According to MACE-MPA-0 (machine-learned potential), tetragonal Zn2Fe2La4BC in I4/mmm, No. 139 has a min. optical phonon freq. at Γ (imag. as negative) of -55.57 1/cm.

At the DFT (PBEsol) level, RbK3Tl2I6 in C2 shows a mean atomic volume of 43 A^3/atom.